Crystal, Space group, Functional, Directionally averaged hole effective mass (harmonic mean) [m_0], Modulus of rigidity (Hill average) [GPa], Hill-averaged Young's modulus [GPa], Elastic modulus C11 [GPa], Elastic modulus C12 [GPa]
tin silicide SnSi13, "R3, no. 146", DFT (PBEsol), 0.214, 57.28, 141.3, 171.5, 50.68